First-principles data

r2SCAN+rVV10 run on tetragonal B2C2Ca (001) [I4/mcm] finished: work function = 1.72 eV
G0W0@r2SCAN, with the vacuum from r2SCAN run on thortveitite-type cadmium diarsenate (110) (remark: edges about 0.5 eV deeper on a face of like energy) finished: electron affinity by G0W0 at the most stable face = 4.24 eV, ionisation energy by G0W0 at the most stable face = 8.66 eV
r2SCAN+rVV10 run on tetragonal Cu3LiNi2 [P4mm] finished: formation energy = 0.03 eV per atom
HSE06+D3 run on (NH4)2TeBr6 [Fm-3m] finished: formation energy = -0.55 eV per atom
r2SCAN+U run on trigonal Ca2O3V (10-12) [P-3m1] (remark: with the H2O split) finished: adsorption energy of H2O on a metal or metalloid ion = -1.07 eV, adsorption energy of H2O on a metal or metalloid ion less that of NH3 = -0.37 eV
DFT (r2SCAN) run on cubic CaRu [Pm-3m], no spin finished: calculated band gap = 0.00 eV
r2SCAN+rVV10 run on orthorhombic CaCu [Pnma], no spin finished: formation energy = -0.08 eV per atom
a model fitted to full electron-phonon transport (PBEsol, on bands fitted to HSE06's, with spin-orbit coupling) run on BeGeAs2 [I-42d], carriers: holes finished: best power factor with holes, as a mean over directions, by a model fitted to full matrix elements = 34 μW/(cm K²)
DFT (r2SCAN) run on rhombohedral Co8MgZr3 [R3m] finished: largest atomic moment = 1.51 μB, magnetisation = 0.63 T, size of the spin polarisation at Fermi level = 45 %, lead of parallel spins over the best other order = 34 meV per magnetic atom
r2SCAN+U run on xanthiosite (Ni3(AsO4)2) [P21/c], neutral O vacancy, O-rich finished: formation energy = 2.69 eV
DFT (r2SCAN) run on orthorhombic BaIrO2 [Cmcm] (remark: the magnetic order is undecided) finished: largest atomic moment = 0.18 μB, magnetisation = 0.00 T, size of the spin polarisation at Fermi level = 0.00 %, lead of parallel spins over the best other order = -1 meV per magnetic atom
DFT (r2SCAN) run on Hf2TcRh [P4/mmm] finished: volume = 17.1 Å³ per atom
DFT (r2SCAN) run on hexagonal Al2Nb (11-20) [P6_3/mmc] finished: work function = 4.27 eV
r2SCAN, against HSE06's band edges run on triclinic O41Sr7Te12V4 [P-1], substitutional Ti on the vanadium site (Ti_V) finished: defect's donor level, below the conduction-band bottom = 2.35 eV, defect's acceptor level, above the valence-band top = 1.64 eV, defect's deepest level, from the nearer band edge = 1.64 eV
DFT (r2SCAN) run on tetragonal InNi4 (231) [I4/m] finished: work function = 4.52 eV
hybrid DFT (HSE06) run on tetragonal AgLa5Se8 [I-4] finished: calculated least direct gap = 2.33 eV